First-principles data

[detailed balance with unit sticking on rev-vdW-DF2] Cu(hfac)(cod) adsorbed on Al/Cu-terminated η2-CuAl(001) (axes b < c < a), cod: 1,5-cyclooctadiene, hfac: hexafluoroacetylacetonate (remark: this method missed its lab check on binding energies; an adsorbed state has a lower form, perhaps behind a barrier; some starts fell apart, so it may be short-lived): log10(k_d/s⁻¹) for desorption at 200 °C = -14.7, log10(k_d/s⁻¹) for desorption at 300 °C = -8.7, log10(k_d/s⁻¹) for desorption at 400 °C = -4.5